Simulation summary

Task: estimate the PBEsol result for the (001) surface of Ruddlesden–Popper potassium tetrafluoronickelate(II) (d_slab = 13.0 Å) (remark: not the ground state).
Answer: ionization energy 3.8 eV

Task: estimate the PET-OMat-S (machine-learned potential) result for the (100) surface of silver thioarsenate (Ag3AsS4) (Pmn21, no. 31) (d_slab = 11.6 Å).
Answer: surface energy 0.2 J/m2